Calculated properties

formula & space group & case & functional & remark & result \\
\hline
AgCu & P4/mmm, #123 & +1% uniaxial strain parallel to [100] & BEEF-vdW & doubtful & Fermi velocity averaged over the Fermi surface 11.79 10⁵ m/s \\
InB2Al4N7 & R3m, #160 & - & r²SCAN & - & E_form -0.99 eV atom⁻¹ \\
Mn3Al3SiGe2 & Amm2, #38 & - & MACE-MPA-0 (machine-learned potential) & - & G_Hill 85.26 GPa; aggregate Young's modulus Y (VRH) 207.4 GPa; maximum phonon frequency at Γ (simulation cell) 405.3 cm⁻¹; configurational energy (Fmm2 ordering taken as zero) 1.767 meV per atom; polycrystalline Poisson's ratio ν (Hill average) 0.216; v_L (polycrystal) 6.199 km/s \\
Ca3NiTiO6 & R-3c, #167 & - & MACE-MPA-0 (machine-learned potential) & - & volume per atom 12.2 A^3/atom \\
C10H10Cl2CdN6O2 & P-1, #2 & - & rVV10 & without LO-TO splitting & maximum zone-center phonon frequency (no LO-TO splitting) 3432 cm⁻¹ \\
LaScAl2O6 & P4/mmm, #123 & at p = 6 GPa & PBEsol & - & m_h* (harmonic average over directions) 0.818 m_e \\
WMoIrCu & Pmm2, #25 & - & PET-OMat-S (machine-learned potential) & - & E_form -0.02 eV atom⁻¹ \\
copper monoxide & P3m1, #156 & - & PBEsol & - & average DOS within approximately ±0.2 eV of the Fermi level 1.171 states/eV per atom \\
Ga8TeSe4S3 & P3m1, #156 & - & HSE06+D3 & - & volume per atom 24.6 A^3/atom \\
Nb2Pb & I4/mmm, #139 & - & PET-MAD-S 1.6 (machine-learned potential) & - & volume per atom 20.0 A^3/atom \\
PtCo3Al & Imm2 & on the lattice of PtCu3Al & PBEsol & - & average DOS within approximately ±0.2 eV of the Fermi level 0.934 states/eV per atom; spin polarisation in the vicinity of the Fermi level -59.74 %; G_Hill 70.97 GPa; aggregate Young's modulus Y (VRH) 186.0 GPa; largest atomic spin magnetic moment 1.751 Bohr magnetons; polycrystalline Poisson's ratio ν (Hill average) 0.310 \\
PbMn2Cl6 & P-31m & - & r²SCAN & - & volume per atom 25.6 A^3/atom \\